Within rev-vdW-DF2//r2SCAN+rVV10, the reaction O-WCl4* + AlMe3 → O-WMeCl3* + AlMe2Cl (ligand swap with a co-reactant; following O-H* + WCl5 → O-WCl4* + HCl; the grafted W is bonded to one O and one OH of the surface) on silanol-terminated SiO2(101) in the α-cristobalite structure, αOH = 4.9 OH/nm² (single silanols only) (1.63 nm² cell) (remark: not checked against measurements) is found to have an adsorption energy before reaction (negative if bound) of -0.90 eV, a reaction energy (from the separated reactants to the separated products) of -0.57 eV, a reaction energy (from the separated reactants to the separated products, at the best site found) of -0.61 eV, a reaction energy (from the separated reactants to the adsorbed products, before desorption) of -1.70 eV and a desorption energy of the gaseous product of 1.13 eV. Within DFT-r2SCAN, an O atom (bonded to 2 In and 1 Zn; to 3 In and 1 Zn without the defect; 2.47 Å from the defect) at an O vacancy holding two H (charge +2; as one H on metal and a hydroxyl; the missing O was bonded to 2 In and 2 Zn; nearest metals In at 2.0 Å, In at 2.2 Å, Zn at 2.2 Å, Zn at 2.3 Å and Ga at 3.4 Å) in amorphous InGaZnO4 of low density (5.24 g/cm³) (remark: such values missed their lab check; a learned potential made the glass) is found to have a quadrupole coupling C_Q of ¹⁷O of 2.62 MHz and a field-gradient asymmetry η of 0.44.